When Ni2GeO4 in Fd-3m (temperature: 600) is calculated with Boltzmann equation in r2SCAN+U (remark: without scattering by spins), the Tr(κph)/3 at 600 K from the phonon Boltzmann equation at the r2SCAN+U level is 16.27 W/m·K, the lattice thermal conductivity along the least conductive direction at 600 K (BTE, r2SCAN+U) is 16.27 W/m·K and the κL,max/κL,min at 600 K from the r²SCAN+U phonon BTE is 1.00.